DFT results

Formula; Symmetry; Case; Theory; Remark; Result
alpha-GaN; -; vacancy-Fe pair (v_{N}–Fe_{Ga}), net spin 5 μB at charge +1 and 4 μB at charge 0; DD-r2SCAN + one-dimensional multiphonon theory with HSE06 coupling; "from an extrapolated curve; other routes probably dominate; such values missed their lab check badly, and real capture can be far faster"; σn(T = 300 K) for direct multiphonon capture of an electron at a defect of charge +1 1.5e-21 cm²
rutile SnO2; P4_2/mnm; N atom occupying an O lattice site, net spin 1 μB at charge 0 and 0 μB at charge -1; r2SCAN + one-dimensional multiphonon theory with HSE06 coupling; "from an extrapolated curve; other routes probably dominate; such values missed their lab check badly, and real capture can be far faster"; direct non-radiative multiphonon capture cross-section for holes at 300 K, defect initially in charge state -1 5.3e-15 cm²
diamond cubic Si; -; O-F pair (O_{i}–F_{i}), net spin 1 μB at charge 0 and 0 μB at charge -1, in a metastable form at charge 0; HISS + one-dimensional multiphonon theory with HSE06 coupling; "one charge is never the lowest (negative U); such values missed their lab check badly, and real capture can be far faster"; σn(T = 300 K) for direct multiphonon capture of an electron at a defect of charge 0 9.3e-16 cm²
4H-SiC; P6_3mc; vacancy-N pair (v_{C}–N_{C}), on the hexagonal site of C and the quasi-cubic site of C, net spin 0 μB at charge +1 and 1 μB at charge 0, in a metastable form at charge 0; DD-r2SCAN + one-dimensional multiphonon theory with HSE06 coupling; "a lower electronic state was found; other routes probably dominate; such values missed their lab check badly, and real capture can be far faster"; direct non-radiative multiphonon capture cross-section for holes at 300 K, defect initially in charge state 0 2.6e-23 cm²